Calculated properties

orthorhombic CaIn2O4 in Cmcm (+0.5% (100) biaxial strain) was studied in PBEsol (remark: without LO-TO splitting), where its highest-frequency Γ mode without LO–TO splitting equals 602 cm⁻¹.

monoclinic CoFe2Mn3 in P2/m was studied in PET-OMat-S (machine-learned potential) (remark: not the ground state; without LO-TO splitting), where its highest-frequency Γ mode without LO–TO splitting equals 259 cm⁻¹.